DFT results

HSE06 predicts that a Ga antisite on the As site complexed with As-site C in gallium monoarsenide (charge 0, spin 1/2, about Cs symmetry, nucleus: As with 4 Ga at 2.46 to 2.48 Å, 3.79 Å from the atom with the most spin, mean of 2 alike) (remark: probably depends on the cell's size) has a quadrupole coupling eQVzz/h of ⁷⁵As of 29.7 MHz, a field-gradient asymmetry η of 0.40, a net spin on the atom (in its Voronoi cell) of 0.028 electrons, a net s spin on the atom (in its PAW sphere) of 0.001 electrons, a net p spin on the atom (in its PAW sphere) of 0.015 electrons and a net d spin on the atom (in its PAW sphere) of 0.001 electrons.